DFT results

cubic BiNb6Sb (space group No. 200) by DFT (r2SCAN) -> density 9.823 g/cm³, mean distance to the nearest neighbour 2.711 Å, mean distance from Bi to its 12 nearest neighbours 2.979 Å, mean distance from Sb to its 12 nearest neighbours 2.964 Å
triclinic Hg4Mg3CaAs4 (space group No. 1) by DFT-PBEsol -> density 7.147 g/cm³, mean distance to the nearest neighbour 2.711 Å, lattice constant a 5.123 Å, lattice constant b 7.799 Å, lattice constant c 8.244 Å, mean distance from Ca to its 9 nearest neighbours 3.147 Å
tetragonal Ag4Ca2Ba2Te3SF4 (space group No. 107) by hybrid DFT (HSE06) -> density 5.948 g/cm³, mean distance to the nearest neighbour 2.623 Å, lattice constant a 6.091 Å, lattice constant c 19.22 Å, mean distance from Te to its 4 nearest neighbours 2.886 Å, mean distance from S to its 4 nearest neighbours 2.678 Å
tetragonal Sn2ScZr5 (space group No. 139) by DFT (r2SCAN) -> density 6.880 g/cm³, mean distance to the nearest neighbour 3.145 Å, lattice constant a 6.290 Å, lattice constant c 9.009 Å, mean distance from Sc to its 12 nearest neighbours 3.159 Å, mean distance from Zr to its 12 nearest neighbours 3.159 Å
trigonal Zn3CdMg2S6 (space group No. 157) by DFT-PBEsol -> density 3.589 g/cm³, mean distance to the nearest neighbour 2.359 Å, lattice constant a 6.757 Å, lattice constant c 6.430 Å, mean distance from Mg to its 4 nearest neighbours 2.413 Å, mean distance from Cd to its 4 nearest neighbours 2.499 Å
SrCa2Zn5Ga4 (space group C2) by DFT-PBEsol -> density 5.670 g/cm³, mean distance to the nearest neighbour 2.760 Å, lattice constant a 9.657 Å, lattice constant b 5.504 Å, lattice constant c 9.134 Å, β of the conventional cell 111.1 °
orthorhombic SnGeSc4Te8 (space group No. 21) by DFT (r2SCAN) -> density 5.468 g/cm³, mean distance to the nearest neighbour 2.908 Å, lattice constant a 8.441 Å, lattice constant b 11.86 Å, lattice constant c 8.443 Å, mean distance from Ge to its 6 nearest neighbours 2.946 Å
monoclinic V4Ga3InO16 (space group No. 5) by hybrid DFT (HSE06) -> density 5.450 g/cm³, mean distance to the nearest neighbour 1.800 Å, lattice constant a 9.013 Å, lattice constant b 11.06 Å, lattice constant c 6.521 Å, β of the conventional cell 132.7 °
orthorhombic SnTiCd2Cu4Se4Te4 (space group No. 38) by DFT (r2SCAN) -> density 5.729 g/cm³, mean distance to the nearest neighbour 2.515 Å, lattice constant a 8.494 Å, lattice constant b 8.518 Å, lattice constant c 11.79 Å, mean distance from Sn to its 4 nearest neighbours 2.681 Å
monoclinic Ga4Zn2SeS7 (space group No. 6) by rev-vdW-DF2 -> density 4.085 g/cm³, mean distance to the nearest neighbour 2.326 Å, lattice constant a 6.440 Å, lattice constant b 3.725 Å, lattice constant c 12.27 Å, β of the conventional cell 100.0 °
Mn6CoNiP8 (space group Cm) by DFT-PBEsol -> density 6.495 g/cm³, mean distance to the nearest neighbour 2.231 Å, lattice constant a 10.43 Å, lattice constant b 5.880 Å, lattice constant c 7.794 Å, β of the conventional cell 132.0 °
orthorhombic Bi2YLa3Sb2 (space group No. 65) by DFT (r2SCAN) -> density 6.972 g/cm³, mean distance to the nearest neighbour 3.234 Å, lattice constant a 9.232 Å, lattice constant b 13.04 Å, lattice constant c 4.619 Å, mean distance from Sb to its 6 nearest neighbours 3.264 Å
monoclinic Sn2SrRbCsS4 (space group No. 8) by hybrid DFT (HSE06) -> density 3.878 g/cm³, mean distance to the nearest neighbour 2.774 Å, lattice constant a 17.97 Å, lattice constant b 4.146 Å, lattice constant c 8.680 Å, β of the conventional cell 117.2 °
Au6In2BiSb3 (space group Pm) by DFT (r2SCAN) -> density 11.62 g/cm³, mean distance to the nearest neighbour 2.829 Å, lattice constant a 7.624 Å, lattice constant b 5.586 Å, lattice constant c 7.664 Å, β of the conventional cell 119.6 °
rhombohedral In4KRb3Sb4H4 (space group No. 160) by hybrid DFT (HSE06) -> density 4.233 g/cm³, mean distance to the nearest neighbour 2.346 Å, lattice constant a 9.193 Å, lattice constant c 20.04 Å, mean distance from K to its 3 nearest neighbours 2.834 Å, mean distance from Rb to its 3 nearest neighbours 2.921 Å
orthorhombic CoNbP (space group No. 62) by DFT (r2SCAN) -> density 8.048 g/cm³, mean distance to the nearest neighbour 2.336 Å, lattice constant a 6.108 Å, lattice constant b 3.575 Å, lattice constant c 6.910 Å, mean distance from Nb to its 13 nearest neighbours 2.743 Å